Q: What does r2SCAN+rVV10 give for K3NbSe4 [Pnma]?
A: The bulk over shear modulus is 2.23, the longitudinal sound speed is 2.97 km/s, the transverse sound speed is 1.58 km/s, the mean sound speed is 1.76 km/s, the Debye temperature is 165 K and the minimum lattice thermal conductivity is 0.34 W/(m K).

Task: estimate the r2SCAN result for cubic Fe1 Te2 [Pa-3, cubic].
Answer: plasma frequency 1.70 eV, rms Fermi velocity 2.40 ×10⁵ m/s and resistivity times mean free path 46.0 ×10⁻¹⁶ Ω m²

Task: estimate the r2SCAN+rVV10 result for NaPbIn2I6 [R3].
Answer: states at the Fermi level per eV per atom of its element (Pb 6s) 0.014, states at the Fermi level per eV per atom of its element (Pb 6p) 0.088, states at the Fermi level per eV per atom of its element (In 5s) 0.69, states at the Fermi level per eV per atom of its element (In 5p) 0.060 and states at the Fermi level per eV per atom of its element (I 5p) 0.25

Task: estimate the r2SCAN result for hexagonal Ni3 Ta2 Zn1 [P63/mmc, hexagonal].
Answer: unscreened plasma energy of free electrons 3.02 eV, least unscreened plasma energy over polarisations 2.96 eV, lowest plasmon 18.48 eV, plasmonic quality −ε1/ε2 at 633 nm 0.10, sunlight absorbed by an opaque piece 36 % and daylight through a 10 nm film 17 %

Q: What does r2SCAN give for NpCoBeP2 [I-4m2]?
A: The interband ε2 (3 eV) is 11 and the interband ε2 (5 eV) is 9.8.

Q: What does r2SCAN give for orthorhombic Al1 In2 Sr8 [Immm, orthorhombic]?
A: The reflectance (450 nm) is 46 %, the reflectance (550 nm) is 52 %, the reflectance (633 nm) is 53 % and the reflectance (650 nm) is 54 %.

Task: estimate the HSE06 result for monoclinic Ag1 Co1 F6 Ni1 [C2/c, monoclinic].
Answer: sizes of the largest moments within atomic spheres (Co) 3.19 μB, sizes of the largest moments within atomic spheres (Ni) 1.76 μB and sizes of the largest moments within atomic spheres (F) 0.13 μB

Q: What does r2SCAN give for NdFeSi [P4/nmm]?
A: The states at the Fermi level is 0.68 per eV per atom.

Task: estimate the r2SCAN+rVV10 result for orthorhombic At4 Fr1 Rb3 [Cmmm, orthorhombic].
Answer: field gradient Vzz (Fr) 2.54 ×10²¹ V/m² and field gradient's asymmetry (Fr) 0.83

Task: estimate the r2SCAN result for tetragonal La1 Rh2 Sn2 [P4/nmm, tetragonal].
Answer: elastic constant (C11) 164 GPa, elastic constant (C12) 84.4 GPa, elastic constant (C13) 105 GPa, elastic constant (C33) 157 GPa, elastic constant (C44) 34.2 GPa and elastic constant (C66) 33.4 GPa

Q: What does r2SCAN+rVV10 give for hexagonal Bi2 Cr1 Y6 [P-62m, hexagonal]?
A: The field gradient Vzz (Cr) is 2.98 ×10²¹ V/m², the field gradient's asymmetry (Cr) is 0.00, the quadrupole coupling size (Cr) is 10.8 MHz, the highest NQR line (Cr) is 5.41 MHz, the field gradient Vzz (Bi) is 0.04 ×10²¹ V/m² and the field gradient's asymmetry (Bi) is 0.00.

Task: estimate the r2SCAN result for tetragonal Ga3 Rh4 V1 [P4/mmm, tetragonal].
Answer: mean Bader basin volume (V) 9.7 Å³, mean Bader basin volume (Rh) 16.6 Å³ and mean Bader basin volume (Ga) 11.0 Å³

Q: What does r2SCAN+rVV10 give for monoclinic Mn1 Nb1 S4 [C2/m, monoclinic]?
A: The interband ε2 (3 eV) is 6.7 and the interband ε2 (5 eV) is 7.8.

Task: estimate the r2SCAN+rVV10 result for hexagonal ordered BaAgSb0.5P0.5 [P-6m2, hexagonal].
Answer: mean electron mass 0.34 m_e

Q: What does r2SCAN give for trigonal Pt1 Sr2 Zn6 [P-3m1, trigonal]?
A: The resistivity times mean free path along worst axis is 18.2 ×10⁻¹⁶ Ω m².

Task: estimate the r2SCAN result for cubic C1 In2 La6 O1 [Fm-3m, cubic].
Answer: absorption of a small sphere in water (400 to 700 nm) 22 μm²/μm³ and absorption of a small sphere in water (700 to 1350 nm) 4.1 μm²/μm³

Task: estimate the r2SCAN result for orthorhombic Cr3C2.
Answer: plasma frequency 2.36 eV, rms Fermi velocity 2.27 ×10⁵ m/s, resistivity times mean free path 20.4 ×10⁻¹⁶ Ω m², lowest plasma frequency 1.01 eV, highest plasma frequency 3.72 eV and resistivity times mean free path along best axis 8.31 ×10⁻¹⁶ Ω m²

Q: What does r2SCAN give for trigonal As2 Co1 Cr1 [P-3m1, trigonal]?
A: The absorption of a small sphere in water (400 to 700 nm) is 15 μm²/μm³ and the absorption of a small sphere in water (700 to 1350 nm) is 7.8 μm²/μm³.

Q: What does r2SCAN give for CaSc4Pt5 [P4/mmm]?
A: The plasma frequency is 5.54 eV, the rms Fermi velocity is 6.70 ×10⁵ m/s, the resistivity times mean free path is 11.4 ×10⁻¹⁶ Ω m², the lowest plasma frequency is 3.93 eV, the highest plasma frequency is 6.19 eV and the resistivity times mean free path along best axis is 9.39 ×10⁻¹⁶ Ω m².

Task: estimate the HSE06 result for trigonal Cl2 O6 S2 Zn1 [P-3, trigonal].
Answer: computed band gap 6.14 eV

Task: estimate the r2SCAN+rVV10 result for tetragonal C8H16O4 [I4, tetragonal].
Answer: electron mass (in the ab plane) 3.0 m_e and electron mass (along c) 1.3 m_e

Q: What does r2SCAN+rVV10 give for orthorhombic Ca5 Ge1 Sb2 [Pnma, orthorhombic]?
A: The hole mass (along a) is 0.29 m_e, the hole mass (along c) is 1.1 m_e and the hole mass (along b) is 3.2 m_e.

Q: What does r2SCAN give for monoclinic Ga3 V8 [C2/m, monoclinic]?
A: The shear modulus is 80.7 GPa, the Young's modulus is 204 GPa, the Poisson ratio is 0.26, the density is 6.78 g/cm³, the hydrostatic bulk modulus is 142 GPa and the universal anisotropy index is 0.72.

Q: What does r2SCAN+rVV10 give for monoclinic Cl1 O6 Sb3 Te1 [Cm, monoclinic]?
A: The hole mass (at 19° from [101]) is 0.87 m_e, the hole mass (along b) is 0.95 m_e and the hole mass (at 13° from [10−1]) is 6.2 m_e.

Q: What does r2SCAN give for tetragonal As1 Ba1 Ge1 Rh2 [I4mm, tetragonal]?
A: The interband ε2 (3 eV) is 9.1 and the interband ε2 (5 eV) is 6.5.

Task: estimate the r2SCAN result for monoclinic Br1 F2 H1 Pb1 [P21/m, monoclinic].
Answer: field gradient Vzz (Br) -7.68 ×10²¹ V/m², field gradient's asymmetry (Br) 0.72, quadrupole coupling size (Br) 57.3 MHz and highest NQR line (Br) 31.1 MHz

Q: What does r2SCAN+U give for orthorhombic Ba1 Ca1 Cu1 F6 [Imma, orthorhombic]?
A: The volume is 14.7 Å³/atom.

Task: estimate the r2SCAN+rVV10 result for CrPS4 [C2/m].
Answer: electron mass within layers 1.2 m_e, electron density of states mass 2.7 m_e, effective density of conduction states at 300 K 1.1e+20 per cm³, distance to the next conduction band of its spin 0.15 eV, hole mass 0.62 m_e and hole mass within layers 0.43 m_e

Q: What does r2SCAN give for cubic Hf1 Ir1 Sc1 Zn1 [F-43m, cubic]?
A: The wavelength (dip in reflectance) is 520 nm and the reflectance (dip in reflectance) is 33 %.

Task: estimate the r2SCAN result for monoclinic Mg1 O6 Y2 Zr1 [P21/c, monoclinic].
Answer: mean electron mass 1.50 m_e

Q: What does r2SCAN+rVV10 give for rhombohedral Ce3 K4 S8 [R-3m, rhombohedral]?
A: The hole mass (in the ab plane) is 2.1 m_e and the hole mass (along c) is 25 m_e.

Q: What does r2SCAN+rVV10 give for monoclinic C8H7Br2NO [P21/c, monoclinic]?
A: The mean Bader basin volume (C) is 9.6 Å³, the mean Bader basin volume (H) is 5.4 Å³, the mean Bader basin volume (O) is 16.9 Å³, the mean Bader basin volume (N) is 15.5 Å³ and the mean Bader basin volume (Br) is 33.2 Å³.